HSE06 predicts that orthorhombic Mg4SnSe5 (magnesium tin selenide) (space group No. 44) has a V/N of 28 Å³/atom.
r²SCAN gives Al6P3AsSb2 (space group Pm) a unit-cell edge length a of 5.731 Å, a lattice parameter b of 4.053 Å and a unit-cell parameter c of 12.18 Å.
PBEsol gives the (001) face of monteponite (CdO) (11.8 Å thick) an absorbed-to-incident intensity ratio I_abs/I_0 at 589 nm (free-standing film) of 6.400 % and an absorbed-to-incident intensity ratio I_abs/I_0 at 193 nm (free-standing film) of 15.67 %.
AM05 gives orthorhombic CoPd3Zr2Si4 (cobalt palladium zirconium silicide) (space group No. 21) (remark: doubtful: it includes the strain energy of another functional's geometry) a ΔH_f of -0.9 eV per atom.
HSE06+D3(BJ) gives rhombohedral Ni2TeSe3 (space group No. 166) a calculated band gap of 0.0 eV.
r²SCAN predicts that Cd_{In} in hexagonal LaPd3In2 intermetallic (space group No. 194) (with 25% cadmium) has an average DOS within approximately ±0.4 eV of the Fermi level of 0.490 states/eV per atom.
PET-MAD-S 1.6 (machine-learned potential) predicts that orthorhombic Cu2ZnGeTe2Se2 (space group No. 42) has a ΔH_f of -0.3 eV per atom.
PBEsol gives BaIrAl4 (space group Pmma) a transverse acoustic velocity v_T in polycrystalline form of 2.673 km/s and a Debye temperature (elastic) of 320.3 K.
PET-OMat-S (machine-learned potential) predicts that Xe_{i} (q = 0) in trigonal LiRuF6 (lithium ruthenium fluoride) (space group No. 149) (24-atom supercell, referenced to the pure elements) has a formation enthalpy of 4.4 eV.
LDA gives the (100) surface of Fe5Ir (space group Cmmm) (4.0 Å film) a magnetization M of 2.3 μB per atom.
r²SCAN predicts that the (0001) surface of Sc3Zr (space group P63/mmc) (5.1 Å film) has a surface formation energy of 1.3 J m⁻².
PBEsol predicts that Ag_{Pd} (q = 0) (site 3 of 3) in tetragonal Ca2Pd4AgSb3 (calcium palladium silver antimonide) (space group No. 115) (supercell size: 30 atoms) has an average DOS within approximately ±0.4 eV of the Fermi level of 0.427 states/eV per atom.